| crystal | case | theory | remark | Si-H bond distance [angstrom] | Si–Si bond length [angstrom] | Si–Cl bond length to the adsorbate [angstrom] |
|---|---|---|---|---|---|---|
| Si(100)-(2×1), with one H on each dimer atom | surface Si atom (bonded to H and 2 Si, and to Cl of the adsorbate; level with the adsorbate-free surface's top heavy atom) beside reacted SOCl2 (split into ClOS (on Si) and Cl (on Si)), coverage 0.85 per nm² | r2SCAN+rVV10 | other products may be lower | 1.49 | 2.35 | 2.08 |